Calculated properties

oxygen vacancy with 2 neighboring O replaced by 2 N near the interface between amorphous SiO2 and amorphous InGaZnO4 (model 2), within non-crystalline InGaZnO4, 1.2 Å from interface no. 1
functional: HSE06 hybrid DFT
remark: one site in one model; the glass itself may hold the carrier; includes a wider rearrangement of the stack; this method missed its lab check
+3/+1 trap level above the valence band edge of amorphous InGaZnO4: 0.61 eV

O vacancy with added H near the amorphous Al2O3/amorphous InGaZnO4 interface, within non-crystalline Al2O3, 1.2 Å from interface no. 1
functional: r2SCAN meta-GGA
remark: one site in one model; one charge is only metastable; the glass itself may hold the carrier; the passivant doesn't stay bonded at the defect; includes a wider rearrangement of the stack; the same calculation in HSE06 missed its lab check
+3/+1 trap level above the valence band edge of amorphous InGaZnO4: 2.12 eV